| Formula | Space group | Theory | Remark | net magnetic moment μ [Bohr magnetons per atom] |
|---|---|---|---|---|
| Y$_{3}$Fe$_{2}$Zn | P4/mmm, no. 123 | r2SCAN | doubtful: it relaxed to a cell whose proportions differ from the given one's by over 8% | 0.60 |